DFT-r2SCAN gives the (100) surface of HfZrO4 (I41md) (ending in O over HfZrO2, from the bulk band edges) an electron affinity of 3.3 eV.

DFT-HSE06 predicts that a Be–vacancy defect pair (BeGa–VGa) in cubic GaAs (remark: Be_Ga–v_Ga(0) can rearrange into a lower defect; the host may rearrange around Be_Ga–v_Ga(0); Be_Ga–v_Ga can rearrange into a lower defect; another spin is within 0.1 eV) has a net spin moment (charge 0) of 0 μB.

r2SCAN with HSE06 band edges predicts that a F atom occupying an O lattice site (FO) in scheelite-type HfGeO4 has an emission width at 300 K (hole capture at charge -1) of 0.77 eV.

r2SCAN with HSE06 band edges predicts that Ca on Y's site in orthorhombic YF3 (Pnma) (in the growth that favours it most) (remark: further charges may be stable) has a formation energy with Fermi level in mid gap of -1.81 eV.

DD-RSH-CAM predicts that interstitial H in HfW2O8 (P213) has a transition level above valence band (+1/0) of 4.98 eV, a transition level below conduction band (+1/0) of 2.51 eV, a transition level above valence band (0/-1) of 6.73 eV and a transition level below conduction band (0/-1) of 0.76 eV.

r2SCAN with HSE06 band edges gives a Mg self-interstitial (Mg_i) in ZrMg6O8 (Fm-3m) (remark: further charges may be stable; The perfect crystal gains by a distortion that a defect or a carrier set off in another calculation, so it is probably unstable at 0 K, and these numbers are for the undistorted form) an emission width at 300 K (hole capture at charge +1) of 0.74 eV.

DFT-r2SCAN gives the PtYSb(3 1 1) surface (F-43m) (terminated by half a plane of Y over Sb, from the bulk band edges) an ionization potential of 3.1 eV.

DFT-HSE06 gives a Mg–O defect pair (MgSi–ON) in beta-Si3N4 (P63/m) (remark: the host may rearrange around Mg_Si–O_N(-3)) a metastable transition level above valence band (-2/-3) of 4.95 eV and a metastable transition level below conduction band (-2/-3) of 0.82 eV.